r²SCAN predicts that Ga2AgY3 (#123) has a minimum yttrium–gallium bond distance d_min of 3.07 Å and a minimum yttrium–silver bond distance d_min of 3.13 Å. r2SCAN+SOC gives BiAlNi2Ti2 (#122) a spin splitting ΔEVB of 0.00 meV, a spin splitting of the conduction band of 11 meV and a CB spin-splitting coefficient α of 0.24 eV Å.